First-principles data

CaF2-type CoSi2, (111) face, slab thickness = 9.2 Å
functional: DFT-PBEsol
near-Fermi-level density of states (DOS, window half-width ≈ 0.2 eV): 0.657 states/eV per atom

MoOSe (P213)
functional: DFT-PBEsol
cell parameter a: 5.562 Å
crystallographic density D_x: 7.370 g/cc
mean nearest-neighbor separation: 2.232 Å
separation of the closest pair of atoms: 2.057 Å

NaLiAl2S4 (P3m1), (11-20) surface, 9.6 Å film
functional: PBE+D3
remark: doubtful: it includes the strain energy of another functional's geometry
specific surface energy: 0.23 J/m^2

orthorhombic V2O5 (Pmmn, #59), free-standing 2D crystal, 2-layer slab
functional: DFT-HSE06
electron affinity χ: 6.45 eV
experimental value: V2O5 (Pmmn): electron affinity = 6.46 eV

Li, (0001) thin film, around 10 angstroms thick, outermost lithium swapped out for silver
functional: DFT-PBE
near-Fermi-level density of states (DOS, window half-width ≈ 0.2 eV): 0.359 states/eV per atom

WNbSi4 (C2/m, #12), (100) face, slab thickness = 12.1 Å
functional: rSCAN
calculated energy gap: 0.00 eV

Al4AsP3 (P-43m, #215)
functional: DFT (LDA)
ΔE_f: -0.58 eV/atom

body-centered cubic Mo, N(i) (q = 0) defect, supercell size: 32 atoms
functional: DFT-PBEsol
near-Fermi-level density of states (DOS, window half-width ≈ 0.4 eV): 0.690 states/eV per atom

GaAl2BNP3 (Amm2, #38)
functional: DFT-PBEsol
mean nearest-neighbour (NN) separation for aluminum: 1.900 Å

tetragonal FeTe (P4/nmm, #129), free-standing 2D crystal, 1-layer slab
functional: DFT (LDA)
remark: doubtful
near-Fermi-level density of states (DOS, window half-width ≈ 0.2 eV): 0.677 states/eV per atom
spin polarization near the Fermi level: -32.76 %

BiSb5Te9 (Cm), sheet, 2 layers
functional: r²SCAN+D3(BJ)
ionisation energy: 4.94 eV

AlIn4P5 (Cm, #8), V(P) (q = 0) defect (site 3 of 5), 30-atom simulation cell, with respect to the elemental phases
functional: DFT-PBEsol
ΔE_f: 2.41 eV

CuCoGe2 (Pmn2_1, #31)
functional: DFT-PBEsol
near-Fermi-level density of states (DOS, window half-width ≈ 0.4 eV): 0.433 states/eV per atom

TiHfPb2O6 (Amm2, #38)
functional: DFT-PBE
crystallographic density D_x: 8.793 g/cc
mean nearest-neighbor separation: 2.046 Å
average distance between Hf and its 5 nearest neighbours: 2.053 Å

Y3In3AlGaN8 (Cm)
functional: PET-OMAD-S (machine-learned potential)
mean atomic volume: 12.3 Å^3/atom

CuCoO4 (Cmmm, #65)
functional: MACE-MPA-0 (machine-learned potential)
mean atomic volume: 9.5 Å^3/atom

In6Al (C2/m), (001) surface, 9.4 Å film
functional: DFT-PBE
specific surface energy: 0.38 J/m^2

GaTiSb (Fdd2, #43), (100) face, slab thickness = 6.7 Å
functional: rev-vdW-DF2
E_vac − E_F: 4.25 eV

BeGeAs2 (R3m, #160), (11-20) face, slab thickness = 3.9 Å
functional: DFT-PBE
mean nearest-neighbor separation: 2.268 Å
slab thickness between the outermost nuclei: 2.401 Å
separation of the closest pair of atoms: 2.202 Å

Sb2AsS2 (C2/m), (110) surface, 11.0 Å film
functional: DFT-r2SCAN
calculated energy gap: 0.47 eV

MgGeO3 (C2/m, #12), (100) face, slab thickness = 12.4 Å
functional: DFT-PBEsol
specific surface energy: 0.36 J/m^2

Si4C3Ge (Cm, #8), As(C) defect (site 2 of 3), 16.7% As doping
functional: WC
near-Fermi-level density of states (DOS, window half-width ≈ 0.4 eV): 0.120 states/eV per atom

CdAg2Li (Fm-3m, #225), Ag(Cd) (q = 0) defect, supercell size: 32 atoms
functional: DFT (LDA)
near-Fermi-level density of states (DOS, window half-width ≈ 0.4 eV): 0.310 states/eV per atom

GeBiTe2 (R-3m), (11-20) surface, 8.3 Å film
functional: vdW-DF-cx
E_vac − E_F: 4.26 eV

K4HfCS6 (Imm2), (010) surface, 11.3 Å film
functional: DFT-r2SCAN
mean nearest-neighbor separation: 2.379 Å
slab thickness between the outermost nuclei: 10.07 Å
separation of the closest pair of atoms: 1.726 Å

MoWSe3Te (P3m1, #156), W(Te) (q = 0) defect, 24-atom simulation cell, with respect to the elemental phases
functional: vdW-DF2
remark: doubtful: it includes the strain energy of another functional's geometry
ΔE_f: 2.85 eV

AlGaNP (Pmm2, #25), P(N) (q = 0) defect, 32-atom supercell at -0.5% (001) epitaxial strain ({001} in tetragonal indexing), pure-element chemical potentials
functional: PET-MAD-S 1.6 (machine-learned potential)
ΔE_f: 0.38 eV

Al4Fe2Be5 (C2/m, #12), Zn(Be) defect (site 3 of 3), 1 of 15 replaced
functional: DFT-PBE
energy of substitution: 0.75 eV

InY4N5 (Immm, #71), (010) face, slab thickness = 4.8 Å
functional: PET-OMat-S (machine-learned potential)
specific surface energy: 0.83 J/m^2

InP, (110) thin film, thickness: approx. 8 Å
functional: HSE06@PBE
calculated smallest direct gap: 1.830 eV

VHfH4 (R-3m, #166), v(V) (q = 0) defect, supercell size: 24 atoms
functional: DFT (LDA)
near-Fermi-level density of states (DOS, window half-width ≈ 0.4 eV): 0.431 states/eV per atom
total spin moment per cell: 0.002 μ_B
largest single-site spin moment (m_max): 0.001 μ_B

Zr3HfS8 (P-3m1, #164), free-standing 2D crystal, 2-layer slab
functional: PBE+D3(BJ)
mean nearest-neighbor separation: 2.549 Å
thickness excluding van der Waals radii: 8.665 Å
mean spacing of neighbouring layers: 5.749 Å